First-principles data

According to DFT-HSE06, a (010)-oriented surface of Pd4Au3 in No. 71 (3.9 Å thick film) has a vacuum work function of 5.0 eV.